With r2SCAN meta-GGA, we obtain for BaPdCuSn2 [P4/nmm] a hyperbolic bandwidth of 0.00 eV and a ⟨ε2^inter⟩ (800–2500 nm) of 30.
Calculations on rhombohedral YbAu3Ga7 [R-3c] with r2SCAN meta-GGA yield a hyperbolic bandwidth of 0.00 eV and a ⟨ε2^inter⟩ (800–2500 nm) of 51.
With r2SCAN meta-GGA, we obtain for orthorhombic Zr2Rh5Ir [Pbam] a hyperbolic bandwidth of 0.00 eV and a ⟨ε2^inter⟩ (800–2500 nm) of 43.
With r2SCAN meta-GGA, we obtain for triclinic Pd3InP [P1] a hyperbolic bandwidth of 0.00 eV and a ⟨ε2^inter⟩ (800–2500 nm) of 41.
With r2SCAN+rVV10, we obtain for monoclinic SrSn6Bi2 [C2/m] a hyperbolic bandwidth of 0.00 eV and a ⟨ε2^inter⟩ (800–2500 nm) of 57.
Calculations on orthorhombic Mg3Ag4Al4 [Immm] with r2SCAN meta-GGA yield a hyperbolic bandwidth of 0.00 eV and a ⟨ε2^inter⟩ (800–2500 nm) of 52.
With r2SCAN meta-GGA, we obtain for tetragonal Ca2MgPt4Ge3 [P-4m2] a hyperbolic bandwidth of 0.00 eV and a ⟨ε2^inter⟩ (800–2500 nm) of 36.
With r2SCAN meta-GGA, we obtain for monoclinic Ca2Rh2ZnSn3 [Cm] a hyperbolic bandwidth of 0.00 eV and a ⟨ε2^inter⟩ (800–2500 nm) of 29.